tetragonal Al3 Co4 Ge1 in P4/mmm, tetragonal (-1% (001) biaxial strain) was studied in GGA-PBEsol, where its magnetic moment per atom equals 0.2 μB per atom.